{"formula": "tetragonal W7Mo", "sg": "P-4m2", "case": "+2% uniaxial strain along [110]", "xc": "PBEsol", "V/N [Å³/atom]": 16.0}
{"formula": "hexagonal TaNbCo4", "sg": "P-6m2", "case": "no spin", "xc": "WC", "DOS near EF (about ±0.4 eV) [states/eV per atom]": 1.438}
{"formula": "tetragonal strontium hafnate (SrHfO3)", "sg": "P4/mbm", "xc": "SCAN", "electron band mass [m_e]": 0.49}
{"formula": "hexagonal MoReS4", "sg": "P-6m2", "xc": "r²SCAN", "remark": "doubtful: it includes the strain energy of another functional's geometry", "enthalpy of formation [eV atom⁻¹]": -0.65}